Formula	Space group	Case	Method	Work function Φ [eV]
(11-20)-oriented CaCuZnAl surface	R3m	t_film = 4.2 Å	PBEsol	3.84